First-principles data

TASK gives C_i near the SiO2/4H-SiC(1-100) interface (1.2 Å into the amorphous SiO2 from interface 2, bonded to 1 C + 3 Si at charge +2, bonded to 4 Si at charge -2) (remark: one site in one model; includes a wider rearrangement of the stack; its rebonding leaves an atom further out short of a bond; the defect moves or rebonds away from this site; not converged with the cell's size; its depth differs with its charge; the same calculation in HSE06 missed its lab check) a U_eff = E(q+1) + E(q−1) − 2E(q) at q = +1 of 1.30 eV. HISS predicts that an O vacancy near the interface of Hf0.5Zr0.5O2/SiO2 on the Si(001) substrate (0.9 Å into the amorphous SiO2 from interface 2, the first interface of SiO2 with Hf0.5Zr0.5O2, at a site bonded to 1 Si + 1 Zr) (remark: one site in one model; includes a wider rearrangement of the stack; the same calculation in HSE06 missed its lab check) has a U_eff = E(q+1) + E(q−1) − 2E(q) at q = +1 of -3.68 eV. DFT (r2SCAN) gives substitutional N on an O site near the amorphous Al2O3/amorphous In3GaZn2O8 interface (2.4 Å into the amorphous In3GaZn2O8 from interface 1, at a site bonded to 2 Ga + 1 Zn) (remark: one site in one model; includes a wider rearrangement of the stack; not converged with the cell's size; the same calculation in HSE06 missed its lab check) a U_eff = E(q+1) + E(q−1) − 2E(q) at q = +3 of 0.21 eV, a U_eff = E(q+1) + E(q−1) − 2E(q) at q = +2 of 0.25 eV, a U_eff = E(q+1) + E(q−1) − 2E(q) at q = +1 of -0.94 eV and a U_eff = E(q+1) + E(q−1) − 2E(q) at q = 0 of 0.84 eV. DFT (r2SCAN) predicts that an In vacancy near the interface of Al2O3 on cation-terminated In0.5Ga0.5As(001) (3.3 Å into the In0.5Ga0.5As from interface 2, the lower cation-terminated (001) face of In0.5Ga0.5As against Al2O3, at a site bonded to 4 As) (remark: one site in one model; the defect moves or rebonds away from this site; includes a wider rearrangement of the stack; the same calculation in HSE06 missed its lab check) has a U_eff = E(q+1) + E(q−1) − 2E(q) at q = +1 of 0.76 eV and a U_eff = E(q+1) + E(q−1) − 2E(q) at q = 0 of -0.59 eV. HISS gives interstitial H in the SiO2/Si(110) interface region (0.3 Å into the Si from interface 1, bonded to 1 Si at charge +1, bonded to 1 Si at charge -1) (remark: one site in one model; its rebonding leaves an atom further out short of a bond; the same calculation in HSE06 missed its lab check) a U_eff = E(q+1) + E(q−1) − 2E(q) at q = 0 of -0.58 eV. TASK gives V_Si near the interface of ZrO2-capped SiO2 on Si(001) (7.2 Å into the Si from interface 1, the upper (001) face of Si against SiO2, at a site bonded to 4 Si) (remark: one site in one model; a nearby site is lower; a lower state of another sort isn't counted; the same calculation in HSE06 missed its lab check) a U_eff = E(q+1) + E(q−1) − 2E(q) at q = +1 of 0.42 eV. HISS gives substitutional Ga on an Hf site near the amorphous HfO2/amorphous InGaZn4O7 interface (1.0 Å into the amorphous HfO2 from interface 1, at a site bonded to 7 O) (remark: one site in one model; includes a wider rearrangement of the stack; involves a charge at which the stack's own anions bond to each other; not converged with the cell's size; the same calculation in HSE06 missed its lab check) a U_eff = E(q+1) + E(q−1) − 2E(q) at q = 0 of -2.02 eV. hybrid DFT (HSE06) gives interstitial B near the interface of amorphous Al2O3 on amorphous InGaZn4O7 (1.2 Å into the amorphous InGaZn4O7 from interface 1, bonded to 3 O at charge +3, bonded to 3 O at charge +1) (remark: one site in one model; includes a wider rearrangement of the stack; not converged with the cell's size; its depth differs with its charge; this method missed its lab check) a U_eff = E(q+1) + E(q−1) − 2E(q) at q = +2 of -3.34 eV.